Q: What does LAK on r2SCAN geometries give for an O atom (bonded to 2 In, 1 Ga and 1 Zn; 3.72 Å from the defect) at interstitial H (charge +1; as a hydroxyl; nearest metals Zn at 2.4 Å, Ga at 2.5 Å, Ga at 2.6 Å, In at 2.8 Å and In at 3.0 Å) in a-InGaZnO4 (low density, 4.75 g/cc) (remark: such values missed their lab check; a learned potential made the glass; includes a lasting rearrangement of the glass)?
A: The quadrupole coupling C_Q of ¹⁷O is -2.89 MHz.